According to r2SCAN, MgFeGa (P4/nmm) has a shortest Fe–Ga distance of 2.52 Å and a shortest Mg–Ga distance of 2.74 Å.
According to r2SCAN, ZrZn8 (I4/mmm) has an unscreened plasma frequency of 5.19 eV, a r.m.s. Fermi speed of 6.97 ×10⁵ m/s, a bulk resistivity × electron mean free path of 14.0 ×10⁻¹⁶ Ω m², a minimum unscreened plasma frequency of 4.94 eV, a maximum Drude plasma frequency of 5.64 eV and a ρ0λ along the best axis of 13.2 ×10⁻¹⁶ Ω m².
At the r2SCAN level, Zr5Sb3 (Pnma) shows an avg. Bader charge (Zr) of 1.03 e and an avg. Bader charge (Sb) of -1.71 e.
At the r2SCAN level, Ba2PoO4 (I4/mmm) shows a V/N of 18.8 Å^3/atom.
According to r2SCAN, AgSc2S4 (Fd-3m) has a CIE 1976 lightness of 44, a CIELAB a* of 4, a colour coordinate b* of -15 and a metric chroma C*ab of 16.
At the r2SCAN+rVV10 level, Rb3SnCl6 (P21/c) shows a shortest Sn–Cl distance of 2.61 Å and a shortest Rb–Cl distance of 3.15 Å.
At the r2SCAN+rVV10 level, CsHfPS5 (P-1) shows an electron density-of-states effective mass of 3.7 m0, a conduction band effective density of states Nc at 300 K of 1.8e+20 cm^-3, a gap to the next-higher conduction band of 0.35 eV, a valence-band hole effective mass of 3.0 m0, a hole DOS mass mdh of 3.6 m0 and an effective DOS Nv (T = 300 K) of 1.7e+20 cm^-3.
At the r2SCAN+rVV10 level, C17H17N3OS (P-1) shows a shortest C–H distance of 1.08 Å, a shortest C–O distance of 1.24 Å, a shortest C–N distance of 1.29 Å, a shortest C–C bond length of 1.37 Å and a shortest C–S distance of 1.73 Å.
According to r2SCAN shifted to the HSE06 gap, Ba2GaO3F (P4/nmm) has a direct absorption edge (α = 1 μm⁻¹) of 4.35 eV, a computed excess of the optical onset over the energy gap of 0.53 eV, a direct absorption edge (α = 10 μm⁻¹) of 5.78 eV, a 589 nm absorption coefficient due to k-conserving transitions of 0.00 per μm and a photovoltaic efficiency limit of a 0.5 μm film from direct optical transitions of 0.0 %.
According to HSE06, CsSrCo2Br8 (P-1) has a maximum magnitude of the atomic-sphere moment μ(Co) of 2.63 μB and a maximum magnitude of the atomic-sphere moment μ(Br) of 0.33 μB.
According to r2SCAN+U+rVV10, RbCuInBr6 (P1) has an avg. Bader charge (Rb) of 0.86 e, an avg. Bader charge (Cu) of 0.82 e, an avg. Bader charge (In) of 1.53 e and an avg. Bader charge (Br) of -0.54 e.
At the r2SCAN shifted to the HSE06 gap level, LiSrRhH6 (F-43m) shows a refractive index extrapolated to infinite wavelength of 1.95, a clamped-ion dielectric permittivity ε(∞) of 3.82, a n(589 nm) of 2.01, a constringence of 27, a direct absorption edge (α = 1 μm⁻¹) of 4.94 eV and a computed excess of the optical onset over the energy gap of 0.67 eV.